Computed values

Compound; Symmetry; System; Functional; n_BSE(589 nm)
ZnMg3O4; P-43m; at 8 gigapascals; HSE06+BSE; 1.863
MgAl2Se4; I-42m; -; HSE06+BSE; 2.555